Simulation summary

Compound & Case & Method & Remark & Result \\
\hline
amorphous In-Ga-Zn oxide (In:Ga:Zn = 2:2:1) & Ga atom (bonded to 4 O at 1.79 to 1.88 Å), defect-free, quenched sample 1 & HSE06 on r2SCAN geometries & such values missed their lab check; a learned potential made the glass & ⁷¹Ga quadrupolar coupling constant C_Q -25.1 MHz \\
a-InGaO (In:Ga = 3:1) & Ga atom (bonded to 4 O; to 5 O without the defect; 3.62 Å from the defect) at an O vacancy (charge 0; the missing O was bonded to 4 In; nearest metals In at 1.8 Å, In at 2.2 Å, In at 2.3 Å, In at 2.4 Å and Ga at 3.6 Å) & r²SCAN & such values missed their lab check; a learned potential made the glass & ⁷¹Ga quadrupolar coupling constant C_Q 18.5 MHz; η$_Q$ 0.22 \\
In-Ga-Zn oxide (amorphous, 2:1:2 metal atomic ratio) & Ga atom (bonded to 6 O at 1.89 to 2.10 Å), melt-quench model no. 4, without defects & HSE06 on r2SCAN geometries & such values missed their lab check; a learned potential made the glass; the sign means little, as η is near 1 & ⁷¹Ga quadrupolar coupling constant C_Q 14.7 MHz \\
In-Ga-Zn oxide (amorphous, 1:1:2 metal atomic ratio) & Ga atom (bonded to 4 O; 3.40 Å from the defect) at an O vacancy (charge +2; the missing O was bonded to 1 In and 2 Ga; nearest metals In at 2.2 Å, Ga at 3.0 Å, Ga at 3.0 Å, Zn at 3.1 Å and Ga at 3.4 Å) & LAK on r2SCAN geometries & such values missed their lab check; a learned potential made the glass & ⁷¹Ga quadrupolar coupling constant C_Q 6.1 MHz \\
InGaZnO$_4$ in the amorphous phase & Ga atom (neighbours O at 1.88, 1.89, 1.95, 1.99 and 2.09 Å; nearest metal Zn at 3.08 Å; 2.48 Å from the defect) at interstitial H (charge +1; as a hydroxyl; nearest metals Ga at 2.4 Å, Ga at 2.5 Å, Zn at 2.7 Å, Ga at 3.0 Å and Ga at 3.1 Å) & HSE06 on r2SCAN geometries & such values missed their lab check; a learned potential made the glass & ⁷¹Ga quadrupolar coupling constant C_Q -18.5 MHz; η$_Q$ 0.56 \\
In-Ga-Zn oxide (amorphous, 1:2:1 metal atomic ratio) & Ga atom (bonded to 4 O at 1.77 to 1.90 Å), melt-quench model no. 4, without defects & LAK on r2SCAN geometries & such values missed their lab check; a learned potential made the glass & ⁷¹Ga quadrupolar coupling constant C_Q 24.5 MHz \\
amorphous In-Ga-Zn oxide (In:Ga:Zn = 5:1:6) & Ga atom (bonded to 4 O; 3.17 Å from the defect) at an O vacancy (charge +2; the missing O was bonded to 2 In and 2 Zn; nearest metals Zn at 1.9 Å, In at 2.2 Å, In at 2.3 Å, Zn at 2.6 Å and Ga at 3.2 Å) & HSE06 on r2SCAN geometries & such values missed their lab check; a learned potential made the glass & ⁷¹Ga quadrupolar coupling constant C_Q 28.1 MHz \\
a-GaZnO (Ga:Zn = 1:2) & Ga atom (bonded to 4 O; 3.90 Å from the defect) at interstitial H (charge -1; as H on metal; nearest metals Zn at 1.6 Å, Zn at 1.8 Å, Zn at 2.8 Å, Zn at 3.2 Å and Ga at 3.3 Å) & LAK on r2SCAN geometries & such values missed their lab check; a learned potential made the glass; usually not the lowest form at this charge; includes a lasting rearrangement of the glass; the sign means little, as η is near 1 & ⁷¹Ga quadrupolar coupling constant C_Q 15.2 MHz \\
amorphous In-Ga oxide (In:Ga = 1:5) & Ga atom (bonded to 4 O at 1.85 to 1.87 Å), defect-free, quenched sample 1 & r²SCAN & such values missed their lab check; a learned potential made the glass & ⁷¹Ga quadrupolar coupling constant C_Q -12.5 MHz; η$_Q$ 0.82 \\
amorphous Ga2O3 & Ga atom (bonded to 6 O at 1.87 to 2.13 Å), defect-free, quenched sample 4 & HSE06 on r2SCAN geometries & such values missed their lab check; a learned potential made the glass & ⁷¹Ga quadrupolar coupling constant C_Q -13.0 MHz \\
a-InGaO (In:Ga = 1:1) & Ga atom (bonded to 4 O at 1.84 to 1.89 Å) (the higher in coupling of 2 such), melt-quench model no. 4, without defects & r2SCAN with semicore states & such values missed their lab check; a learned potential made the glass & ⁷¹Ga quadrupolar coupling constant C_Q 15.5 MHz \\
In-Ga-Zn oxide (amorphous, 4:1:1 metal atomic ratio) & Ga atom (bonded to 4 O; to 5 O without the defect; 2.85 Å from the defect) at an O vacancy (charge 0; the missing O was bonded to 2 In and 1 Ga; nearest metals In at 1.6 Å, In at 1.8 Å, Ga at 2.8 Å, In at 3.2 Å and In at 3.9 Å) & HSE06 on r2SCAN geometries & such values missed their lab check; a learned potential made the glass; includes a lasting rearrangement of the glass & ⁷¹Ga quadrupolar coupling constant C_Q 27.1 MHz \\